When MgInCrO4 (P4_122) is calculated with r2SCAN+U, the rms vibrational amplitude of magnesium along a single axis at T = 0 K is 0.048 Å, the rms vibrational amplitude of indium along a single axis at T = 0 K is 0.033 Å, the rms vibrational amplitude of chromium along a single axis at T = 0 K is 0.035 Å and the rms vibrational amplitude of oxygen along a single axis at T = 0 K is 0.052 Å.
We ran r2SCAN and r2SCAN+rVV10 on YAsS3 (Ama2) and found that its electronic dielectric constant is 5.82, its lattice contribution to the permittivity ε_latt is 4.16, its real part of the refractive index is 2.41, its birefringence is 0.077, its reflectivity below the band gap is 0.171 and its electronic polarizability αe is 19.8 Å³ per formula unit.
We ran r²SCAN on Sr2Cu3AlGe4 (P-4m2) and found that its room-temperature resistivity is 21.0 μΩ·cm.
When BaP3 (P2_1/c) is calculated with r2SCAN with spin–orbit coupling, the undoped Seebeck coefficient at 900 K in the density-of-states scattering model is -90 uV/K.
When hole carriers in CuZn2GaTe4 (I-42m) is calculated with HSE06 with spin–orbit coupling, the max. power factor/τ (T = 300 K) is 5.3 ×10¹⁰ W/(m K² s), the max. power factor/τ (T = 600 K) is 16 ×10¹⁰ W/(m K² s) and the max. power factor/τ (T = 900 K) is 31 ×10¹⁰ W/(m K² s).
When Mg2InTaO6 (R3) (at 300 K) is calculated with r²SCAN, the lattice contribution to the thermal conductivity is 8.7 W/m·K, the kL (no isotope scattering) is 8.7 W/m·K, the lattice thermal conductivity including grain-boundary scattering (100 nm grains) is 4.9 W/m·K, the lattice thermal diffusivity αL is 3.1 mm²/s, the constant-volume volumetric heat capacity ρc_v is 2.80 MJ/(m³ K) and the heat-capacity-weighted anharmonic phonon linewidth as a percentage of frequency is 1.7.
When hole carriers in BaSrGaGeN (P2_1/m) is calculated with r2SCAN with spin–orbit coupling (remark: The undoped crystal's own electrons and holes change the coefficient by 10 μV/K or more up to 10¹⁹ per cm³ at 300 K, up to 10²⁰ at 600 K and up to 10²⁰ at 900 K, and the second set's often at heavier doping and lower temperature too. Those values hang on the gap, and on giving electrons and holes the same relaxation time. r2SCAN usually makes a gap too narrow. HSE06 gives these bands a gap of 0.37 eV), the max. power factor/τ (T = 300 K) is 13 ×10¹⁰ W/(m K² s), the max. power factor/τ (T = 600 K) is 26 ×10¹⁰ W/(m K² s) and the max. power factor/τ (T = 900 K) is 33 ×10¹⁰ W/(m K² s).
We ran r²SCAN on BeSnAsP (Cc) and found that its averaged LO-phonon energy ELO is 36 meV.
We ran r2SCAN+U and HSE06 on MnSO4·H2O (C2/c) and found that its strongest IR peak position is 3352 1/cm, its intensity of the strongest infrared line is 2448 km/mol, its total infrared absorption intensity is 7714 km/mol and its highest infrared-active longitudinal optical mode frequency is 3426 1/cm.
We ran r2SCAN and r2SCAN+rVV10 on TlC6OF5 (P-1) and found that its static dielectric constant ε0 is 5.1.
When LaSi3N5 (P2_12_12_1) (at T = 600 K) is calculated with r²SCAN, the lattice contribution to the thermal conductivity is 4.3 W/m·K, the kL (no isotope scattering) is 4.3 W/m·K, the lattice thermal conductivity including grain-boundary scattering (100 nm grains) is 3.1 W/m·K, the lattice thermal diffusivity αL is 1.5 mm²/s, the constant-volume volumetric heat capacity ρc_v is 2.96 MJ/(m³ K) and the heat-capacity-weighted anharmonic phonon linewidth as a percentage of frequency is 1.8.
We ran r²SCAN on Ti4SiN3 (P63/mmc) (at 300 K) and found that its median free path ℓ of the phonons that carry heat is 39 nm, its median speed of heat-carrying phonons is 4.2 km/s and its median lifetime of heat-carrying phonons is 9.3 ps.